Simulation summary

At the r²SCAN ΔSCF level, Cd at the Al position (Cd_Al) in AlN (charge -1, atom: Al with 4 N at 1.83 to 1.91 Å, 3.1 Å from the defect) (remark: such values missed their lab check, which had only other elements) shows a ΔBE(Al 2p) vs. defect-free bulk of -0.67 eV, an initial-state component of the aluminum 2p XPS chemical shift, referenced to the defect-free host of -0.66 eV and a core-hole screening component of the aluminum 2p XPS chemical shift vs. the defect-free crystal of -0.01 eV. At the HSE06 ΔSCF on r²SCAN geometries level, the C–N complex (C_Al–N_O) in alpha-Al₂O₃ (charge -2, atom: Al with 5 O at 1.77 to 2.06 Å and 1 N at 2.10 Å, 2.1 Å from the defect) (remark: such values missed their lab check, which had only other elements) shows a ΔBE(Al 2p) vs. defect-free bulk of -0.64 eV.